| Crystal | Symmetry | System | Method | Remark | Result |
|---|---|---|---|---|---|
| AuAg3(010) | C2/m | 4.3 Å thick layer | DFT-r2SCAN | - | mean distance to the nearest neighbour 2.824 Å; distance between the film's outermost nuclei 2.836 Å; shortest distance between two atoms 2.777 Å |
| Hg3PI3 | Pm | - | B3PW91 | - | theoretical widest gap near the Fermi level 1.942 eV; theoretical gap between filled and empty levels 1.942 eV |
| CsYbS2 | R-3m | (11-20) surface, 7.9 Å film | DFT-r2SCAN | 4f levels left out | electron affinity 1.53 eV |
| FrNa2AsS4 | I-42m | (100) surface, 7.2 Å film | HISS | - | ionization energy 6.54 eV |
| TiTa5Al2C4 | P3m1 | magnesium-for-titanium substitution (Mg_Ti), substitution level 1/4 | DFT-r2SCAN | - | density of states within about 0.4 eV of the Fermi level 0.274 states/eV per atom |
| Sr8BiSb5 | I-4 | neutral interstitial oxygen atom (O_i), 28-atom supercell | DFT-r2SCAN | - | density of states within about 0.4 eV of the Fermi level 0.547 states/eV per atom |
| Sc3SeS2 | Immm | neutral vacancy on the scandium sublattice (V_Sc) (site 2 of 2), 30-atom supercell | DFT-r2SCAN | - | mean outward shift of the defect site's first shell of neighbours 0.023 Å; largest shift of a host atom 0.091 Å |
| Ti8TaWCo6 | I4/mmm | - | DFT-r2SCAN | - | volume 13.8 Å³ per atom |